Calculated properties

cubic TiO₂ [Fd3̄m], +2.4% biaxial strain parallel to (001), zero out-of-plane strain / PBEsol / mean electron effective mass: 0.95 electron masses [measured: unstrained TiO2 (anatase, I41/amd): electron mass 1 m_e (smallest effective mass, slightly oxygen-deficient)]
ilmenite LiNbO₃ / PBE (remark: doubtful) / mean electron effective mass: 2.60 electron masses
Rb3Ca2Cl7 [I4/mmm] / LDA / mean electron effective mass: 0.41 electron masses
PbSnP2 [R3m] / LDA / mean electron effective mass: 0.37 electron masses
Ti3N2O3 [Cmc21] / SCAN / mean electron effective mass: 1.47 electron masses
orthorhombic Sb₂Te₃ [Pnma] / PBE+D3(BJ) / mean electron effective mass: 0.20 electron masses
monoclinic GaAl₅PSb₄As [Pm], +1.5% biaxial strain parallel to (100), zero out-of-plane strain / PBE / mean electron effective mass: 0.08 electron masses
monoclinic Y₃Sc₂InN₆ [Cm] / AM05 / mean electron effective mass: 0.24 electron masses
Bi3As5O12 [P1] / r2SCAN+D3(BJ) / mean electron effective mass: 1.22 electron masses
α-Si₃N₄, +2.4% axial strain along [112̄0] at fixed cross-section / GFN1-xTB (tight binding) / mean electron effective mass: 0.83 electron masses [measured: Si3N4 (amorphous): electron mass 0.5 m_e (film, approximate value)]
tetragonal Ba₂ZrTiO₆ [P4/mmm], under uniaxial strain of +1.2% in the [110] direction / PBE (remark: doubtful) / mean electron effective mass: 0.73 electron masses
MnTa2O6 [P42/mnm] / PBE / mean electron effective mass: 1.40 electron masses